compound, space group, case, theory, remark, result
MnAl3, I4/mmm, "(112) surface, ending in MnAl3 over MnAl3", r2SCAN, -, surface formation energy 0.91 J/m²
SiSe2, I-42d, interstitial Se, r2SCAN+rVV10 with HSE06 band edges, further charges may be stable, transition level ε(+/2+) measured from the VBM 0.28 eV; transition level ε(+/2+) measured down from the CBM 2.99 eV; transition level ε(0/+) measured from the VBM 0.39 eV; transition level ε(0/+) measured down from the CBM 2.88 eV; transition level ε(2−/0) measured from the VBM 2.96 eV; transition level ε(2−/0) measured down from the CBM 0.31 eV
Nb3As(1 0 0), P42/n, "Nb termination above Nb and As and, on the other side, Nb termination above Nb and NbAs", r2SCAN, -, avg. surface energy γs 2.13 J/m²; mean direction-averaged surface stress (tensile positive) 0.7 N/m
BaAu2GeSe4(0 1 0), I222, "2 Se termination above BaAu2Ge, from the bulk band edges", HSE06, -, electron affinity χ 4.28 eV
monoclinic HfO2, P21/c, (In(Hf) + S(O)) complex, HSE06, In_Hf–S_O(+7) may not be converged; the host may rearrange around In_Hf(+1); the host may rearrange around S_O(+6); S_O(+6) may not be converged; a level of In_Hf–S_O may be missing, binding energy Eb (positive means attraction) for (In(Hf)–S(O))••••••• formed from In(Hf)• + S(O)•••••• 1.87 eV
Sr2AlNbO6, Fm-3m, "Sr migration by the interstitial mechanism, charge: 2, path: the easiest", HSE06 on a learned potential's paths, -, migration barrier Em 1.39 eV
orthorhombic Y2W3O12, Pbcn, "(010) surface, ending in 2 O over 2 O, W and 2 W, from the bulk band edges", r2SCAN, -, electron affinity χ 4.90 eV
alpha-quartz SiO2, -, (As(Si) + O(i)) complex, r2SCAN, -, metastable transition level ε(2−/−) measured from the VBM 6.08 eV